Q: What does DFT-r2SCAN give for an O atom (neighbours Ga at 1.89 Å (which has 6 O), In at 2.11 Å (5 O), In at 2.26 Å (4 O); 2.88 Å from the defect) at an O vacancy (charge 0; the missing O was bonded to 2 In and 1 Ga; nearest metals Ga at 1.7 Å, In at 1.9 Å, In at 2.7 Å, In at 3.5 Å and In at 3.6 Å) in a-InGaZnO4 (remark: such values missed their lab check; a learned potential made the glass)?
A: The quadrupole coupling C_Q of ¹⁷O is 4.01 MHz and the field-gradient asymmetry η is 0.31.